Computed values

crystal & symmetry & theory & result \\
\hline
BeCu2SiTe4 & I-4, no. 82 & DFT (r2SCAN) & V/N 25.0 A^3/atom \\
chalcopyrite-type CuPN2 & - & AMSET without the carriers' screening of phonons (r²SCAN's bands fitted to HSE06's, with spin-orbit coupling) & AMSET hole drift mobility at T = 900 K 1 cm2/V·s; peak thermoelectric power factor (PF) for holes calculated with AMSET at 900 K 7.4 μW/(cm K²); p-type Seebeck coefficient S (10¹⁹ cm⁻³, 900 K, AMSET) 667 μV K⁻¹; p-type zT_max at 900 K for an assumed κ_lat 0.62; AMSET-calculated p-type mobility at 900 K along the axis with the second-highest mobility 1 cm2/V·s; inverse hole lifetime due to polar phonons in the impurity-free crystal at 900 K 198.7 per ps \\